Computed values

formula  symmetry  theory  remark  highest phonon wavenumber at q = 0 (without LO–TO splitting) [1/cm]
NiTiAl2  P3m1, No. 156  DFT (PBEsol)  without LO-TO splitting  330
ZrVI6  P-31m, No. 162  PET-OMat-S+D3(BJ) (machine-learned potential)  not the ground state; without LO-TO splitting  221
ScVN2  R-3m, No. 166  PET-MAD-S 1.6 (machine-learned potential)  without LO-TO splitting  650
AuMn2Zn  I-4m2, No. 119  r2SCAN meta-GGA  not the ground state; without LO-TO splitting  225